{"formula": "amorphous SiO2 surface with an OH density of 4.1 nm⁻²", "case": "inhibitor layer of butanethiol (bound by BuSH + OH* → C4H9S* + H2O), cell footprint 1.45 nm²", "xc": "optB88-vdW//r2SCAN+rVV10", "remark": "r2SCAN+rVV10 missed its lab check on layers' densities and losses; one patch of a glass that a learned potential made; the full layer is unfavourable at 200 °C and 100 Pa; the slab has a lower form; this layer may not form", "saturation coverage, until sites run out or further molecules gain over 0.5 eV less than the first [molecules per nm²]": 3.4}
{"formula": "a-InGaZnO4 (cooling rate 270 K/ps)", "case": "Ga atom (neighbours O at 1.83, 1.85 and 1.86 Å; H at 1.64 Å; nearest metal Zn at 2.83 Å; 1.64 Å from the defect) at an O vacancy holding two H (charge 0; as two H on metals; the missing O was bonded to 2 In, 1 Ga and 1 Zn; nearest metals Ga at 1.8 Å, In at 2.2 Å, In at 2.3 Å, Zn at 2.3 Å and In at 3.6 Å)", "xc": "LAK on r2SCAN geometries", "remark": "such values missed their lab check; a learned potential made the glass", "nuclear quadrupole coupling constant C_Q of ⁷¹Ga [MHz]": 14.6, "ηQ": 0.65}